Calculated properties

zinc-blende GaN (F-43m), +3% biaxial strain in the (001) plane
functional: HSE06@PBE
computed Eg: 2.64 eV
expt.: unstrained GaN (zincblende, F-43m): band gap 3.3 eV (0 K, direct)

MgZn5O6 (R3), at 6 GPa
functional: DFT (PBE)
computed Eg: 1.24 eV

MgZnHgTe₃ (No. 21)
functional: DFT (PBEsol)
computed Eg: 0.71 eV

CdZnTe₂ (No. 8)
functional: r2SCAN meta-GGA
computed Eg: 1.38 eV